r2SCAN+rVV10 predicts that B-doped wurtzite GaN with B on 8.33% of cation sites ((0001)-oriented film at -2% biaxial strain, single Ga44B4N48 special quasirandom structure) (remark: not checked against measurements) has an ε_11^S (static, ⊥ c) of 9.18 and a static dielectric constant along c at fixed strain of 10.87.
r2SCAN ΔSCF gives the v(Zr) defect in HZO (space group Pc) (polar orthorhombic phase, Hf and Zr in alternate (001) planes, charge -2, atom: O with 1 O at 1.49 Å and 1 Hf at 2.12 Å, 1.7 Å from the defect) (remark: such values missed their lab check) a ΔE_B(O 1s) relative to the same site in the perfect lattice of 1.19 eV, a ΔE_B(O 1s) relative to the perfect-crystal O site average of 0.97 eV, an initial-state component of the oxygen 1s XPS chemical shift, referenced to the same crystallographic site in the defect-free host of 0.96 eV and a screening contribution to the O 1s binding-energy shift with respect to the corresponding site in the pristine crystal of 0.23 eV.
LDA predicts that rutile TiO2 with 2 Al_Ti and 1 V_O per 8-f.u. cell (lowest arrangement found, (110) film strained 50% of the way to the lattice of SnO2, space group Cm, the ideal rutile cell's axes a ≤ b, single domain at 0 K and fixed strain) (remark: the same calculation in r2SCAN+rVV10 missed its lab check; functionals disagree on whether it's polar; the field probably drives it into or near another form; the cell is polar, so this may be a frozen ferroelectric's response; r2SCAN+rVV10 missed a lab check of how strain shifts anatase's soft mode; undoped rutile TiO2 comes out much too soft) has an induced out-of-plane polarisation at a field of 1 MV/cm, in the softer sense of 13.92 μC/cm2 and an electrostatic energy density stored at 1 MV/cm in the dielectrically softer direction along the film normal of 7.35 J/cm³.
r2SCAN+rVV10 gives a cluster of 6 Cu atoms on W(110) precovered with 0.5 ML of O at threefold sites in a (2×1) pattern (remark: this method missed its lab check; reactions weren't searched for, so a lower one may exist) an energy of a surface-bond-breaking form relative to the ground-state intact form of -1.08 eV.
r2SCAN + a Boltzmann size-effect model gives Pd2Be (space group I4/mmm) ((100)-oriented single crystal, current direction [010], completely diffuse boundary scattering at the surfaces) (remark: not checked against measurements; its bulk resistivity comes from a calculation that missed its lab check) a 295 K resistivity of a square nanowire, 5 nm × 5 nm cross-section of 15.0 μΩ·cm, a 295 K resistivity of a square nanowire, 10 nm × 10 nm cross-section of 9.12 μΩ·cm and a 295 K resistivity of a square nanowire, 20 nm × 20 nm cross-section of 6.03 μΩ·cm.
PBE0-D3(BJ)//ωB97X-D3(BJ) predicts that gaseous W(CO)4 (name: tetracarbonyltungsten) (remark: not checked against measurements) has a vertical ionization potential of 8.32 eV, an ionization energy (adiabatic) of 8.23 eV, an E(neutral) − E(anion) with both at the neutral equilibrium geometry of 1.85 eV, an adiabatic electron affinity of 2.03 eV and a vertical electron detachment energy of the anion of 2.12 eV.
r2SCAN+rVV10 predicts that wurtzite Al0.75Sc0.25N with Si on 4.17% of the cation sites and C on 4.17% of the anion sites (stress-free, one quasi-random Al34Sc12Si2C2N46 cell, single domain) (remark: not checked against measurements) has a piezoelectric modulus e33 of 2.41 C/m2, a piezoelectric modulus e31 of -0.74 C/m2, a piezoelectric modulus e15 of -0.25 C/m2 and a piezoelectric modulus e31,f of a laterally clamped film of -2.03 C/m2.
rev-vdW-DF2//r2SCAN+rVV10 predicts that the reaction [C5HF6O2]* + Hf(NMe2)4 → NMe2* + [C5HF6O2]Hf(NMe2)3 (Hf(NMe2)4 = tetrakis(dimethylamido)hafnium) at a full inhibitor layer of hexafluoroacetylacetone (enol) (bound by Hhfac + NH2* → C5HO2F6* + NH3; 1.7 per nm²), less one molecule per cell, on amorphous Si3N4 surface with 4.3 NH2 nm⁻² and 4.3 NH nm⁻² (surface cell area 1.16 nm²) (remark: not checked against measurements; from a constrained structure, not a true saddle; its edge-sharing tetrahedra may be unusually reactive; one patch of a glass that a learned potential made; the slab has a lower form) has a transition-state energy relative to the separated reactants of 1.64 eV and an energy barrier with respect to the adsorbed state of 2.55 eV.
scalar-relativistic PBE0 predicts that a two-atom system of uncharged Be and La in free space (most stable electronic state found, E = 0 for the dissociated atoms) (remark: not checked against measurements) has an interaction energy at a separation of 0.4 Å of 902.1 eV, an interaction energy at a separation of 0.45 Å of 671.1 eV, an interaction energy at a separation of 0.5 Å of 506.5 eV, an interaction energy at a separation of 0.6 Å of 296.2 eV, an interaction energy at a separation of 0.7 Å of 181.1 eV and an interaction energy at a separation of 0.8 Å of 116.6 eV.
a collision-limit estimate on PBE0-D3(BJ) gives the gas-phase reaction TaCl5(PMe3) → TaCl5 + PMe3 (remark: not checked against measurements) a log10 of an upper bound on the high-pressure rate constant in s⁻¹ at 200 °C of 2.7, a log10 of an upper bound on the high-pressure rate constant in s⁻¹ at 300 °C of 5.4 and a log10 of an upper bound on the high-pressure rate constant in s⁻¹ at 400 °C of 7.2.
RPBE//rev-vdW-DF2 gives CH2C(O)O* → CHC(O)O* + H* on Ru(10-15) (remark: not checked against measurements) a reaction energy with each species adsorbed separately of 0.32 eV.
RPBE//r2SCAN+rVV10 gives the reaction O-H* + (O)2HfCl2* → (O)3HfCl* + HCl (later ligand exchange; following O-H* + HfCl4 → O-HfCl3* + HCl and then O-H* + O-HfCl3* → (O)2HfCl2* + HCl; the grafted Hf is bonded to two O and one OH of the surface) on amorphous SiO2 surface bearing 4.1 OH groups per nm² (1.45 nm² supercell) (remark: not checked against measurements; one patch of a glass that a learned potential made) a net reaction energy to the desorbed, separated products of 0.86 eV, a ΔE(ads. products), pre-desorption reaction energy of 0.65 eV and a desorption energy of the gas-phase product of 0.20 eV.
HSE06 gives interstitial O in amorphous In-Ga oxide (In:Ga = 3:1) (at a site where it rests at charge 0 as a peroxide ion, with O bonded to In at 2.12 Å, In at 2.24 Å, and O bonded to In at 2.20 Å, In at 2.28 Å) (remark: a learned potential made the glass; not checked against measurements, and a related check on crystals missed; a single hole may be bound too weakly; one site in one model) an effective electron correlation energy (U) of -0.76 eV.
transition-state theory on r2SCAN+rVV10 (no better than guessing on published processes) predicts that the initial uptake of tricarbonyl(trimethylenemethane)ruthenium after the inhibitor 1,2,4-triazole (100 Pa; a layer with a one-molecule gap in each cell wherever it stays) on TiN(100) (bare) versus OH-terminated a-SiO2 at 4.1 per nm² (precursor pressure at the surface 10 Pa) (remark: this method missed its lab check on sticking probabilities; first steps on ideal surfaces, not a film's selectivity; one patch of a glass that a learned potential made; the reference surface relaxed to a lower form; the slab has a lower form; this approach missed its lab check on selectivity; uptake on TiN(100) may be too low) has a log₁₀(r(TiN(100))/r(SiO2)), T = 150 °C of -8.1.
ωB97X-D3(BJ) predicts that gaseous Ni(CO)3(NCMe) (name: (acetonitrile)tricarbonylnickel) has a zero-point energy of 1.933 eV.
r²SCAN predicts that Gd-doped polar orthorhombic ZrO2 (Pca2₁) with Gd on 6.25% of cation sites and charge-compensating vacancies on 1.56% of O sites ((001)-oriented film at -2% biaxial strain, single Zr30Gd2O63 special quasirandom structure) (remark: not checked against measurements) has an ε_r^S (static, mean) of 27.7, a clamped out-of-plane dielectric constant of the film (static) of 36.1, a mean electronic dielectric constant of 4.97, a static dielectric constant along the long a axis at fixed strain of 20.6, a clamped static relative permittivity along b of 26.3 and an ε_cc(0) at fixed strain, c being the polar axis of 36.1.